Calculated properties

We ran PBEsol on Y$_{3}$NiGa$_{3}$Sn$_{2}$ (P$\bar{6}$2m) and found that its minimum optical phonon frequency ω$_{min}$ at the Γ point (imaginary modes negative) is 81.10 1/cm.
We ran PBEsol on CaPtPdGa$_{2}$ (P4/nmm) and found that its minimum optical phonon frequency ω$_{min}$ at the Γ point (imaginary modes negative) is 52.43 1/cm.
We ran PET-OMat-S (machine-learned potential) on Ca$_{4}$Pd$_{2}$N (I4/mmm) and found that its minimum optical phonon frequency ω$_{min}$ at the Γ point (imaginary modes negative) is 59.41 1/cm.
We ran MACE-MPA-0 (machine-learned potential) on Ta8Nb5 (P-1) and found that its minimum optical phonon frequency ω$_{min}$ at the Γ point (imaginary modes negative) is 64.84 1/cm.
We ran PET-MAD-S 1.6 (machine-learned potential) on PoGa$_{2}$Se$_{4}$ (I4/m) and found that its minimum optical phonon frequency ω$_{min}$ at the Γ point (imaginary modes negative) is 81.08 1/cm.
We ran PBEsol on Mn$_{5}$Si (P4/mmm) and found that its minimum optical phonon frequency ω$_{min}$ at the Γ point (imaginary modes negative) is 155.1 1/cm.
We ran PET-OMAD-S (machine-learned potential) on YPd$_{2}$Au$_{8}$ (C2/m) and found that its minimum optical phonon frequency ω$_{min}$ at the Γ point (imaginary modes negative) is 60.29 1/cm.
We ran PET-OMat-S (machine-learned potential) on Co$_{2}$Hf$_{3}$Ge$_{4}$ (C2/m) and found that its minimum optical phonon frequency ω$_{min}$ at the Γ point (imaginary modes negative) is 60.84 1/cm.
When TiBi$_{2}$ (I4/mcm) is calculated with MACE-MPA-0 (machine-learned potential), the minimum optical phonon frequency ω$_{min}$ at the Γ point (imaginary modes negative) is 58.62 1/cm.
When PbSnSSe (R3m) is calculated with MACE-MPA-0 (machine-learned potential), the minimum optical phonon frequency ω$_{min}$ at the Γ point (imaginary modes negative) is 25.09 1/cm.
When YZrGe (I4/mmm) is calculated with MACE-MPA-0 (machine-learned potential), the minimum optical phonon frequency ω$_{min}$ at the Γ point (imaginary modes negative) is 80.79 1/cm.
We ran PBEsol on TaCrN (P31m) and found that its minimum optical phonon frequency ω$_{min}$ at the Γ point (imaginary modes negative) is 120.4 1/cm.
We ran PET-MAD-S 1.6 (machine-learned potential) on FrPbBi (Imm2) (remark: doubtful: it relaxed to a cell whose proportions differ from the given one's by over 8%) and found that its minimum optical phonon frequency ω$_{min}$ at the Γ point (imaginary modes negative) is 27.76 1/cm.
We ran SevenNet-l3i5 (machine-learned potential) on FeCoPt$_{2}$ (I4/mmm) and found that its minimum optical phonon frequency ω$_{min}$ at the Γ point (imaginary modes negative) is -94.73 1/cm.
When Hf$_{2}$TaGe$_{6}$ (C222) is calculated with PET-OMAD-S (machine-learned potential), the minimum optical phonon frequency ω$_{min}$ at the Γ point (imaginary modes negative) is 76.41 1/cm.
We ran Stillinger-Weber (force field) on HgZnS$_{2}$ (Pmc2$_{1}$) and found that its minimum optical phonon frequency ω$_{min}$ at the Γ point (imaginary modes negative) is 51.33 1/cm.